| crystal | case | theory | remark | result |
|---|---|---|---|---|
| CH₃OH* → CH₂OH* + H* on Cp-precovered Ir(211) (1.6 Cp/nm²) | slab area 1.82 × 10⁻¹⁴ cm² per cell | optB88-vdW//rev-vdW-DF2 | the same calculation in rev-vdW-DF2 missed its lab check on clean surfaces' barriers | activation barrier from the adsorbed reactant 0.57 eV; reverse activation barrier from the separately adsorbed products 1.21 eV; energy of the transition state relative to the gas-phase reactant -0.26 eV |
| ZrI–I bond-breaking step ZrI₂* → ZrI* + I* on Al-terminated D023-ZrAl₃(110) | - | RPBE//rev-vdW-DF2 | - | activation barrier from the adsorbed reactant 0.48 eV |
| splitting of CH₃OH* into CH₃* and OH* on the (0001) face of ruthenium with preadsorbed fluorine at 11.8 × 10¹⁴ cm⁻² | slab area 1.02 × 10⁻¹⁴ cm² per cell | RPBE//rev-vdW-DF2 | - | activation barrier from the adsorbed reactant 2.74 eV; reverse activation barrier from the separately adsorbed products 1.18 eV; energy of the transition state relative to the gas-phase reactant 2.20 eV; energy of the transition state less that on the clean surface, both relative to the gas 0.50 eV |
| the reaction Ru(acac)2(CO)2* → Ru(acac)2(CO)* + CO* on Al-terminated RuAl(100) | acac: acetylacetonate | r2SCAN+rVV10//rev-vdW-DF2 | the same calculation in rev-vdW-DF2 missed its lab check; the barrier may be far too high, as the path may not begin at the reactant's lowest pose | activation barrier from the adsorbed reactant 2.46 eV |
| Si₂H₆* dissociation to 2 SiH₃* on the Si-terminated (112) surface of tetragonal MoSi₂ with 5.6 I adatoms per nm² | slab area 1.24 × 10⁻¹⁴ cm² per cell | RPBE//rev-vdW-DF2 | the surface itself rearranges; the barrier may be far too high, as the path may not begin at the reactant's lowest pose; the layer rearranges into a higher form than its reference, and a lower one may exist; the search may have missed a lower arrangement of the layer; the reactant is unbound in this method, so this means little | activation barrier from the adsorbed reactant 2.86 eV |
| reaction Rh(EtCp)(chd)* → Rh(cyclo[C(CHCH3)CHCHCHCH])(chd)* + H* on Rh(211) | chd: 1,3-cyclohexadiene | rev-vdW-DF2 | this method missed its lab check; an adsorbate's ring lies on the surface, and has nearly left its metal | activation barrier from the adsorbed reactant 0.74 eV |
| reaction MoH2(EtCp)2* → MoH2(cyclo[C(CHCH3)CHCHCHCH])(EtCp)* + H* on Mo(110) precovered with 9.1 O per nm² | slab area 1.75 × 10⁻¹⁴ cm² per cell | r2SCAN+rVV10//rev-vdW-DF2 | the same calculation in rev-vdW-DF2 missed its lab check on clean surfaces' barriers; an adsorbate's ring lies on the surface, and has nearly left its metal | activation barrier from the adsorbed reactant 0.35 eV |
| reaction Ti(N(CH3)2)3(Cp)* → Ti(N(CH3)2)3* + (Cp)* on Si-terminated C54-TiSi2(111) precovered with 13.2 H per nm² | slab area 1.82 × 10⁻¹⁴ cm² per cell | RPBE//rev-vdW-DF2 | the surface itself rearranges; the layer rearranges into a lower form than its reference; counts from the reactant's rearranged layer; the top may be too high, as its layer is in a higher form than the reactant's; the search may have missed a lower arrangement of the layer; may include a further rebuilding of the surface; the reactant is unbound in this method, so this means little | activation barrier from the adsorbed reactant 2.09 eV |
| the reaction Ni(acac)2* → Ni(acac)* + acac* on Ni/Si-terminated NiSi(111) precovered with 5.2 Cl per nm² | 1.54 nm² cell, acac: acetylacetonate | optB88-vdW//rev-vdW-DF2 | the same calculation in rev-vdW-DF2 missed its lab check on clean surfaces' barriers; the layer rearranges into a higher form than its reference, and a lower one may exist; the search may have missed a lower arrangement of the layer; a lower path may have been missed; the saddle is mainly another motion than the bond's breaking; DFT didn't follow the whole path | activation barrier from the adsorbed reactant 0.33 eV |
| elementary step PH₂* → PH* + H* on the Al/Cu-terminated θ-CuAl₂(101) surface | - | optB88-vdW//rev-vdW-DF2 | the same calculation in rev-vdW-DF2 missed its lab check | activation barrier from the adsorbed reactant 0.77 eV |
| the reaction AlClI* → AlCl* + I* on Al-terminated NiAl(100) | - | rev-vdW-DF2 | this method missed its lab check; the saddle is mainly another motion than the bond's breaking | activation barrier from the adsorbed reactant 0.02 eV |
| reaction TaCl* → Ta* + Cl* on Si-terminated TaSi₂(10-12) precovered with 15.7 Si per nm² | slab area 1.53 × 10⁻¹⁴ cm² per cell | rev-vdW-DF2 | this method missed its lab check on clean surfaces' barriers; an adsorbed state may be short-lived; the layer has a lower arrangement that the search missed; the surface itself rearranges; the layer rearranges into a higher form than its reference, and a lower one may exist; the layer is metastable; only an estimate, as no saddle converged | activation barrier from the adsorbed reactant 0.93 eV |
| reaction HfH(cyclo[CCHCHCHCH])* → Hf(cyclo[CCHCHCHCH])* + H* on Hf/N-terminated HfN(100) | - | optB88-vdW//rev-vdW-DF2 | the same calculation in rev-vdW-DF2 missed its lab check | activation barrier from the adsorbed reactant 1.30 eV |
| cleavage of Co(CH₂CHCH₂)(CO)₃* into Co(CH₂CHCH)(CO)₃* + H* on a CoSi₂(111) slab terminated by Si and pre-covered by 2.7 N(CH₃)₂ per nm² | slab area 1.49 × 10⁻¹⁴ cm² per cell | optB88-vdW//rev-vdW-DF2 | the same calculation in rev-vdW-DF2 missed its lab check on clean surfaces' barriers | activation barrier from the adsorbed reactant 0.45 eV |
| the reaction AlH2Cl* → AlH2* + Cl* on Al/Cu-terminated η2-CuAl(001) (axes b < c < a) | - | r2SCAN+rVV10//rev-vdW-DF2 | the same calculation in rev-vdW-DF2 missed its lab check | activation barrier from the adsorbed reactant 0.46 eV; energy of the transition state relative to the gas-phase reactant -1.89 eV |